Calculated properties

With r2SCAN, we obtain for HfCoGe (Pnma) a density of states at the Fermi level with spin-orbit coupling of 0.42 per eV per atom.
With r²SCAN+U shifted to the HSE06 gap, we obtain for Fr₃MoF₆ (Fm3̄m) an energy at which direct absorption first reaches 10 per micrometre of 7.83 eV, a direct-transition absorption coefficient α(589 nm) of 0.00 per μm and a limiting efficiency of a 0.5-micrometre-thick solar cell based on the direct absorption spectrum of 0.0 %.
With r2SCAN, we obtain for HfZr2Sb3 (Cmcm) a shortest Hf–Sb bond length of 2.83 Å and a shortest Zr–Sb bond length of 2.95 Å.
With r2SCAN, we obtain for Na₃MnTi₂S₆ (P1̄) a distance to the convex hull of 0.0 meV/atom, a cohesive energy of 4.27 eV per atom and a D_calc of 3.05 g/cm^3.
Calculations on Ge₃N₄ (P31c) with HSE06 yield a calculated lowest direct bandgap of 3.84 eV and a calculated fundamental gap including spin–orbit effects of 3.80 eV.
Calculations on CuMg₂TeO₆ (P1) with r²SCAN shifted to the HSE06 gap yield a refractive index n (λ → ∞) of 1.87, an ε_inf of 3.48, a 589 nm refractive index of 1.90, a zero-frequency electronic birefringence Δn(0) of 0.073, a birefringence at 589 nm of 0.087 and an Abbe number of 32.
Calculations on Sr₂AcPaP₄ (P2/m) with r²SCAN+rVV10 yield an energy spacing of the two uppermost valence bands of 0.24 eV.
With r²SCAN+U, we obtain for Ca₃Fe₂(SeO₃)₆ (R3̄c) a mean Bader charge on calcium atoms of 1.68 e, a mean Bader charge on iron atoms of 1.99 e, a mean Bader charge on selenium atoms of 2.05 e and a mean Bader charge on oxygen atoms of -1.18 e.
Calculations on Nb₂CSeS (P3m1) with r²SCAN+rVV10 yield a cell volume per atom of 17 A^3/atom.
With r2SCAN, we obtain for FeRh₂ (Cmmm) a Fe-site Vzz of 0.28 ×10²¹ V/m² and an asymmetry parameter η of the Fe EFG tensor of 0.21.
With r2SCAN, we obtain for Pd₂InSi (Pmmn) a ρλ figure of merit along the worst transport axis of 19.5 ×10⁻¹⁶ Ω m².
Calculations on Ni₃Pt₂ (Pm) with r2SCAN yield a magnetic moment of 0.6 μB/atom.